DFT results

crystal; symmetry; case; theory; remark; result
Al(CH3)Br2 surface species on an Al3Ti(110) slab with aluminum termination; -; -; rev-vdW-DF2; -; "minimum bond length from adsorbed-species aluminum to surface titanium 2.79 angstrom; shortest bond from adsorbate Al to surface Al 2.97 angstrom; minimum bond length from adsorbed-species bromine to surface aluminum 2.49 angstrom; Al–Br bond distance in the adsorbate 2.63 angstrom; Al–C bond distance in the adsorbate 1.98 angstrom; C–H bond distance in the adsorbate 1.10 angstrom"
the gas-phase reaction Nb(O)Me3 → Nb(O)Me2 + Me; -; -; a collision-limit estimate on ωB97M(2)//PBE0-D3(BJ); "not checked against measurements; a structure keeps a stray imaginary mode"; "log₁₀ of the upper-bound high-pressure-limit rate coefficient in s⁻¹ at 200 °C -15.8; log₁₀ of the upper-bound high-pressure-limit rate coefficient in s⁻¹ at 300 °C -9.9; log₁₀ of the upper-bound high-pressure-limit rate coefficient in s⁻¹ at 400 °C -5.7"
Si (Fd-3m) with Al on 1.56% of the Si sites (7.7×10²⁰ cm⁻³); -; periodic array of neutral dopants, at the undoped r2SCAN lattice, no spin-orbit coupling; HSE06 on r²SCAN geometries; this method missed its lab check; calculated Δ(E_C − E_V) on doping for the host-like band edges -0.096 eV
a-InGaZnO (In:Ga:Zn = 4:1:1); -; "In atom (neighbours O at 2.13, 2.22, 2.25, 2.27 and 2.36 Å; H at 1.91 Å; nearest metal Ga at 3.17 Å; 1.91 Å from the defect) at an O vacancy holding one H (charge +1; as H on metal; the missing O was bonded to 3 In and 1 Ga; nearest metals In at 2.1 Å, Ga at 2.2 Å, In at 2.3 Å, In at 2.7 Å and Zn at 3.0 Å)"; LAK on r²SCAN geometries; "such values missed their lab check, which had only other elements; a learned potential made the glass"; "nuclear quadrupole interaction constant C_Q(¹¹⁵In) -190 MHz; η_Q 0.50"
amorphous gallium-zinc oxide (1:1 Ga:Zn); -; O atom (bonded to 3 Ga at 1.84 to 1.96 Å), defect-free, melt-quenched sample 2; r²SCAN; "such values missed their lab check; a learned potential made the glass"; "¹⁷O quadrupole coupling constant (C_Q) 3.88 MHz; η_Q 0.58"
Si-O bond-breaking step in wet etching of Hf silicate by aqueous HF (cluster model Si(OH)3-OHf(OH)3); -; 3 additional explicit water molecules, 1 M etchant, associative mechanism; LC-ωPBE-D3(BJ)/SMD//B3LYP-D4; "this method missed its lab check; the metal has fewer neighbors than in many solids, so may react far more easily than its film; the metal may hold too few waters; forms with a further bridge, which can be much lower, were left out"; "Gibbs free energy barrier at 25 °C (largest rise from the reactants or any preceding minimum) 61.1 kJ mol⁻¹; per-bond log10 TST rate (rate in s⁻¹) for 1 M etchant at T = 25 °C 2.1"
cubic rocksalt (B1) AlN with 4.17% dysprosium substitution on the cation sublattice; -; unstressed, disorder represented by a single Al46Dy2N48 quasirandom cell; GGA-PBEsol; the same calculation in r2SCAN+rVV10 missed its lab check; ΔE vs. wurtzite (B4) 243.2 meV per formula unit
α-quartz silicon dioxide; -; substitutional fluorine on the oxygen site complexed with substitutional fluorine on the oxygen site, charge 0, atom: F with 1 Si at 1.60 Å, part of the defect; r²SCAN; -; net Bader charge on F in the ground state -0.85 e
amorphous InGaZnO4 of low density (5.24 g/cm³); -; "In atom (bonded to 5 O; to 6 O without the defect; 3.53 Å from the defect) at interstitial H (charge -1; as H on metal; nearest metals In at 1.7 Å, Ga at 2.7 Å, Zn at 3.0 Å, Zn at 3.3 Å and Ga at 3.5 Å)"; HSE06 on r²SCAN geometries; "such values missed their lab check, which had only other elements; a learned potential made the glass; usually not the lowest form at this charge"; nuclear quadrupole interaction constant C_Q(¹¹⁵In) -202 MHz
rutile MgF2; P42/mnm; Ta on Mg's site; DD-RSH-CAM; "spin-orbit coupling matters here, and is left out; less sure for a partly filled d or f shell; the host's gap may be too wide"; "(+3/+2) charge transition level above the VBM 6.13 eV; (+3/+2) charge transition level below the CBM 8.07 eV; (+2/+1) charge transition level above the VBM 8.21 eV; (+2/+1) charge transition level below the CBM 5.99 eV; (+1/0) charge transition level above the VBM 10.51 eV; donor ionization energy (+1/0) 3.69 eV"
free-standing (110) slab of polar orthorhombic (Pca21) Hf0.5Zr0.5O2 with 8 cation layers; -; polar axis c, Hf and Zr in alternate planes, in-plane lattice relaxed, with areas as cut, bare; r²SCAN+rVV10; this method missed its lab check; "percent change in the distance between cation planes 1 and 2 with respect to the bulk (counting inward from each surface and averaging the two) -18.5 %; percent change in the distance between cation planes 2 and 3 with respect to the bulk (counting inward from each surface and averaging the two) 8.2 %; percent change in the distance between cation planes 3 and 4 with respect to the bulk (counting inward from each surface and averaging the two) -6.3 %; percent change in the distance between cation planes 4 and 5 with respect to the bulk (counting inward from each surface and averaging the two) 3.4 %"
(110) twin boundary in B20 CoSi; -; -; r²SCAN; "not checked against measurements; r2SCAN probably overstates its magnetism; a lower structure may exist; the cut leaves faces that lie above the crystal's plain ones"; W_sep (work of separation) 3.67 J/m2
short-circuited RhAl(001)/Al0.67Sc0.33N(0001)/RhAl(001) capacitor with a wurtzite film and Rh-terminated electrodes; -; thickness 8 cation layers, zigzag-chain ordering of the minority cation, RhAl in the CsCl structure strained to the film's in-plane lattice, single domain, abrupt interfaces; TASK on r²SCAN+rVV10 geometries; "not checked against measurements; the electrode is strained by up to 5.3%"; normal component of the electric field within the film (negative if directed against the polarisation) -5.9 MV/cm
amorphous Al2O3 film surface with an areal OH density of 7.2/nm²; -; reaction O-H* + AlMe3 → O-AlMe2* + CH4 (AlMe3 = trimethylaluminium), lateral cell area: 1.11 nm²; HSE06-D3(BJ)//r²SCAN+rVV10; "r2SCAN+rVV10 missed its lab check on barriers; a lower path may exist; includes a surface proton's move; one patch of a glass that a learned potential made; the slab has a lower form"; E_TS − E_IS, with the adsorbed state as initial state (IS) 0.49 eV
gas-phase bond fission of ZrF2Cl2 yielding ZrFCl2 + F; -; -; B2GP-PLYP-D3(BJ)//ωB97X-D3(BJ); not checked against measurements; bond dissociation energy at 0 K 6.56 eV
the gas-phase dissociative ionization e⁻ + Rh(CO)2(NO) → Rh(CO)2⁺ + NO + 2 e⁻; -; -; ωB97M-V//ωB97X-D3(BJ); "not checked against measurements; unsure, as CCSD(T) disagrees; a ground state's spin is unsure"; 0 K thermochemical threshold energy 9.24 eV
free-standing (100) slab of polar orthorhombic (Pca21) HfO2 with 6 cation layers; -; substitutions of 2 N for 3 O on both sides, 1 per 25 Å² cell on each, polar c-axis; r²SCAN+rVV10; not checked against measurements; "mean bond length of N bound to 4 cations (inside the film) 2.03 Å; mean Bader charge of N bound to 4 cations (inside the film) -1.60 e"
the reaction CH3C(C)C(CH2)CH2* → CH3C(C)C(CH)CH2* + H* on Ru(10-15); -; -; harmonic transition-state theory on r²SCAN+rVV10//rev-vdW-DF2; the same calculation in rev-vdW-DF2 missed its lab check on barriers; "log10(k_1/s⁻¹), forward step, T = 200 °C 2.6; log10(k_1/s⁻¹), forward step, T = 300 °C 4.4; log10(k_1/s⁻¹), forward step, T = 400 °C 5.7; log10 k_b (s⁻¹ per site, unit coverages) at 300 °C 3.8"
gas-phase reaction GaH2(OiPr) → GaH2 + OiPr; -; -; ωB97M-V//PBE0-D3(BJ); not checked against measurements; "bond dissociation enthalpy at 298 K 394.7 kJ mol⁻¹; Gibbs free energy of reaction at 298 K and 1 bar 345 kJ mol⁻¹; Gibbs free energy of reaction at 500 K and 1 bar 311 kJ mol⁻¹; Gibbs free energy of reaction at 700 K and 1 bar 276 kJ mol⁻¹"
clean NiAl(110); -; N atom (bonded to N, and to Al and 2 Ni of the surface) of intact adsorbed N2O, adsorbed at an areal density of 1.08/nm²; r²SCAN on r²SCAN+rVV10 geometries; at best metastable, as a reacted form is lower; "N Bader charge (ground state) -0.93 e; Q_Bader of N (final state, incl. core-hole charge) -0.99 e; Bader electrons gained by the adsorbate upon core-hole creation (overestimates the charge transfer) 0.78"
Si(111), with one H on each top Si atom; -; "etch step (*Si)SiH3 + H(g) → *Si• + SiH4(g) (H• breaking the last Si-Si back bond; once the site has reacted with 2 H2), 1.15 nm² cell"; rev-vdW-DF2//r²SCAN+rVV10; "not checked against measurements; its electronic state is in doubt"; "energy change from the separated reactants to the products as adsorbed, desorption not included -2.05 eV; ΔE_des of the gaseous product 0.24 eV"
Pd7P3; No. 148; r2SCAN-optimized geometry; HSE06 + Boltzmann transport with a constant mean free path; "the same calculation in r2SCAN missed its lab check; the mean Hall coefficient's sign depends on the scattering that is assumed"; "ordinary Hall coefficient R_0 at 295 K in a weak field parallel to a (negative for electron-like carriers) 1.02 ×10⁻¹⁰ m³/C; ordinary part of the weak-field Hall coefficient at 295 K for H//c (R_H < 0 if electron-like) 4.77 ×10⁻¹⁰ m³/C; ordinary ⟨R_H⟩ (295 K, B → 0, orientation average) 2.27 ×10⁻¹⁰ m³/C"
the aqueous conversion of [Sc(HPO4)(H2O)5]⁺ (pentagonal bipyramidal, singlet, ligand bound by 2 phosphoryl O, protonated at phosphoryl O) to [Sc(HPO4)(H2O)6]⁺ (capped trigonal prismatic, singlet, ligand bound by 1 phosphoryl O, protonated at phosphoryl O); -; "balanced by liquid water; ligand, in any protonation state: phosphate"; LC-ωPBE-D3(BJ)/SMD//B3LYP-D4 with no outer waters; not checked against measurements; standard Gibbs free energy change at 25 °C 13.0 kJ mol⁻¹
polar orthorhombic (Pca21) ZrO2 with Sm on 12.5% of the cation sites and compensating vacancies on 3.12% of the O sites; -; fully relaxed (zero stress), one Zr28Sm4O62 SQS realization, single ferroelectric domain, Voigt axes 1 ∥ long lattice vector and 3 ∥ P counted from fluorite; GGA-PBEsol; "not checked against measurements; a more distorted form of the stress-free polar phase is lower"; "C11 315 GPa; C22 345 GPa; C33 361 GPa; C23 134 GPa; C13 120 GPa; C12 136 GPa"